formula	case	functional	remark	minimum He ion energy to give the threshold recoil [eV]	minimum Ne ion energy to give the threshold recoil [eV]	minimum Ar ion energy to give the threshold recoil [eV]	minimum Kr ion energy to give the threshold recoil [eV]	minimum Xe ion energy to give the threshold recoil [eV]	minimum electron energy to give the threshold recoil [keV]
hydroxylated monoclinic ZrO2(001), with 7.5 bridging OH per nm²	recoil ejection of H from the surface, kick along the outward normal to the H atom, which has 1 H-O bond to the surface and is outermost, 1.07 nm² cell at 0 K	r2SCAN molecular dynamics	not checked against measurements; a weaker kick sends it skimming sideways, and might free it in the end; from the kinematics of one elastic head-on hit from behind, so not a sputtering threshold	9.91	35.1	66.3	136	211	2.92
aminated monoclinic HfO2(001), with 3.8 bridging NH2 and 3.8 bridging OH per nm²	recoil ejection of H from the surface, kick along the outward normal to the H atom, which has 1 H-N bond to the surface and is outermost, 1.06 nm² cell at 0 K	r2SCAN molecular dynamics	not checked against measurements; from the kinematics of one elastic head-on hit from behind, so not a sputtering threshold	8.42	29.9	56.4	115	179	2.48
rearranged form of bare β-Ga2O3(010)	recoil ejection of Ga from the surface, kick along the outward normal to the Ga atom, which has 4 Ga-O bonds to the surface and lies 0.29 Å below the highest atom, 1.37 nm² cell at 0 K	r2SCAN molecular dynamics	not checked against measurements; it probably comes clear as an ion, and the cost of making it neutral is counted; from the kinematics of one elastic head-on hit from behind, so not a sputtering threshold	67.5	19.9	15.0	14.0	15.3	332
bare rutile GeO2(110)	recoil ejection of Ge from the surface, kick along the outward normal to the Ge atom, which has 6 Ge-O bonds to the surface and lies 1.09 Å below the highest atom, 1.07 nm² cell at 0 K	r2SCAN molecular dynamics	not checked against measurements; may be off, as the trajectory didn't conserve energy well; it passes close to another atom; from the kinematics of one elastic head-on hit from behind, so not a sputtering threshold	45.3	13.2	9.79	9.01	9.78	240